Calculated properties

CrSO4 (C2/c) by r²SCAN (remark: doubtful) → directionally averaged hole effective mass (harmonic mean) 7.465 m_0
AgAl2CuS4 (I-42m), at 5 GPa by r²SCAN → directionally averaged hole effective mass (harmonic mean) 0.676 m_0
C3H9ClSi (P21/m), +5.4% shear strain between [001] and [010] by r²SCAN (remark: doubtful) → directionally averaged hole effective mass (harmonic mean) 2.281 m_0
C4H7BrINTe2 (Cc), at 6 GPa by MS-B86bl → directionally averaged hole effective mass (harmonic mean) 1.796 m_0